double perovskite ReBa2LiO6 in No. 225 by r²SCAN => ΔH_f -2.59 eV atom⁻¹
TaCu4O4 in No. 1 by r²SCAN => ΔH_f -1.41 eV atom⁻¹
Ta2B2C in No. 187 by r²SCAN => ΔH_f -0.72 eV atom⁻¹
TiZnN2 in No. 166 by r²SCAN => ΔH_f -0.95 eV atom⁻¹
MoZn2YO6 in No. 29 by r²SCAN => ΔH_f -2.37 eV atom⁻¹
AlSi2Bi in No. 17 by r2SCAN+rVV10 => ΔH_f 0.20 eV atom⁻¹
BeSnBi2 in P3m1 by r2SCAN+rVV10 => ΔH_f 0.06 eV atom⁻¹
RuAu2O5 in No. 74 by r²SCAN => ΔH_f -0.50 eV atom⁻¹